Compound; Symmetry; Theory; Theoretical minimum direct band gap [eV]
monoclinic lanthanum orthotantalate; #15; HSE03; 5.515